Computed values

compound  symmetry  case  theory  remark  relative energy ΔE with respect to the most favorable terrace site [eV]
NiAl  Pm-3m  adsorbed atomic C on the (110) surface, unreconstructed, with the step along [1-11], on the vicinal (5 4 -1) surface with terraces 10.5 Å wide, one C per 9.9 Å of step, with C at the step, bonded to 1 Ni of the step's foot, 1 Ni of the terrace, 1 Al of the terrace and 1 Al of the step's foot  DFT-PBEsol  not checked against measurements  0.25